{"formula": "ZnAlGeN3", "sg": "C222", "xc": "HSE06", "calculated energy band gap [eV]": 3.38}
{"formula": "orthorhombic Ac₂Si₂O₇", "sg": "#62", "xc": "r2SCAN", "volume [Å³ per atom]": 15.2}
{"formula": "Nb3Cu", "sg": "Pm-3n", "xc": "r2SCAN", "calculated energy band gap [eV]": 0.00}
{"formula": "trigonal Be₂₃CrO₂₄", "sg": "#156", "xc": "r2SCAN+U", "magnetization M [μB per atom]": 0.00}
{"formula": "rhombohedral ordered K₀.₅Na₀.₅SnCl₃", "sg": "#146", "xc": "r2SCAN+rVV10", "calculated energy band gap [eV]": 3.54}
{"formula": "rhombohedral RhPS(101̄1) surface", "sg": "#146", "xc": "r2SCAN+rVV10", "γ_surf [J m⁻²]": 1.43}
{"formula": "double perovskite Cs₂AgGaBr₆", "sg": "#225", "xc": "r2SCAN+rVV10", "volume [Å³ per atom]": 30.9}
{"formula": "cubic VW₃(321) surface", "sg": "#223", "xc": "r2SCAN", "work function Φ [eV]": 4.16}
{"formula": "LuWC2", "sg": "R-3m", "xc": "r2SCAN", "E_form [eV/atom]": -0.37}
{"formula": "cubic ZrRuTe", "sg": "#216", "xc": "revTPSS", "magnetization M [μB per atom]": 0.00}
{"formula": "orthorhombic NiCuAl₃", "sg": "#63", "case": "spin-orbit: if heavy", "xc": "phonons alone in r2SCAN, at 300 K", "phonon-limited electrical resistivity at 300 K (r2SCAN, including any spin-orbit correction) [uOhm cm]": 6.92, "electron λ_mfp (300 K, r2SCAN, any SOC correction applied) [nm]": 24.6}
{"formula": "monoclinic Cu₂CdSiP₄", "sg": "#7", "xc": "r2SCAN", "E_form [eV/atom]": -0.07}
{"formula": "trigonal SbS", "sg": "#164", "xc": "Boltzmann transport at a constant relaxation time (r2SCAN's bands fitted to HSE06's, with spin-orbit coupling)", "thermopower at 300 K for hole doping of 10²⁰ cm⁻³ within the constant scattering time approximation [μV K⁻¹]": 100, "thermoelectric power factor (PF) anisotropy ratio, best/worst axis, with electron doping optimized for the best axis (T = 300 K)": 1000, "complexity factor Nv*K* at an electron doping level of 10²⁰ cm⁻³ and T = 300 K": 1.0, "Nv*K* for holes (p = 10²⁰ cm⁻³, T = 300 K)": 2.1}
{"formula": "scheelite-type RbOsO₄", "xc": "r2SCAN", "rigidity modulus [GPa]": 9, "modulus of elasticity [GPa]": 25}
{"formula": "hexagonal HfBeGe", "sg": "#187", "xc": "phonons alone in r2SCAN, at 300 K", "mean free path of conduction electrons at 300 K with the r2SCAN meta-GGA [nm]": 39.9}
{"formula": "trigonal HgAsP₃", "sg": "#156", "xc": "DD-RSH-CAM with spin-orbit coupling", "calculated energy band gap [eV]": 0.63}
{"formula": "trigonal YThO₂N", "sg": "#156", "xc": "HSE06, on the structure from r2SCAN, of the electrons alone, at long wavelengths", "HSE06 birefringence": 0.075, "refractive index from the HSE06 hybrid functional": 2.260}
{"formula": "Cd2SbAs", "sg": "P212121", "xc": "r2SCAN+rVV10", "magnetization M [μB per atom]": 0.00}
{"formula": "rhombohedral TlNbI₃Br₃", "sg": "#146", "xc": "r2SCAN+rVV10", "density [g/cm^3]": 5.11, "energy above the convex hull of competing phases [meV/atom]": 28, "crystal binding energy relative to isolated atoms [eV/atom]": 3.01}
{"formula": "rhombohedral AcGaO₃", "sg": "#167", "xc": "r2SCAN", "density [g/cm^3]": 9.30, "energy above the convex hull of competing phases [meV/atom]": -46, "crystal binding energy relative to isolated atoms [eV/atom]": 5.94}
{"formula": "Pb4AsP3", "sg": "P-3", "case": "temperature: 300", "xc": "r2SCAN+rVV10", "max. principal κL (300 K, BTE, r2SCAN) [W m-1 K-1]": 1.37, "isotopically pure average lattice thermal conductivity at 300 K (r2SCAN, BTE) [W m-1 K-1]": 1.12, "four-phonon scattering fraction for heat-carrying modes at 300 K from the Boltzmann transport equation with r2SCAN [%]": 10.2, "phonon mean free path at 50% cumulative lattice thermal conductivity at 300 K (BTE, r2SCAN) [nm]": 58.9, "lattice contribution to the thermal conductivity along a at 300 K (Boltzmann transport, r2SCAN functional) [W m-1 K-1]": 1.37, "b-axis lattice thermal conductivity at 300 K from the Boltzmann transport equation with r2SCAN [W m-1 K-1]": 1.37}
{"formula": "trigonal BaMgZnP₂", "sg": "#156", "case": "carriers: electrons", "xc": "PBEsol, with HSE06's band energies", "electron mobility μe along the most favorable axis, from full electron–phonon matrix elements [cm² V⁻¹ s⁻¹]": 97, "electron mobility perpendicular to the c axis in a tetragonal, trigonal or hexagonal crystal [cm² V⁻¹ s⁻¹]": 97, "electron mobility along the c axis of a tetragonal, trigonal or hexagonal crystal [cm² V⁻¹ s⁻¹]": 30, "electron mobility weighted by the density-of-states effective mass to the power 3/2 [cm² V⁻¹ s⁻¹]": 110, "electron transport relaxation time τe [fs]": 17, "magnitude of the Seebeck coefficient at an electron concentration of 10¹⁸ cm⁻³ in that model [μV K⁻¹]": 490}
{"formula": "tetragonal LiVRuSi", "sg": "#129", "xc": "r2SCAN", "density [g/cm^3]": 5.79, "energy above the convex hull of competing phases [meV/atom]": 153, "crystal binding energy relative to isolated atoms [eV/atom]": 4.70, "total DOS at the Fermi energy [per eV per atom]": 0.33}
{"formula": "monoclinic YSc₅N₆", "sg": "#12", "xc": "r2SCAN", "max. principal κL (300 K, BTE, r2SCAN) [W m-1 K-1]": 14.84, "proportion of κ_lat remaining with grain-boundary scattering in 50 nm grains at 300 K (r²SCAN meta-GGA) [%]": 49}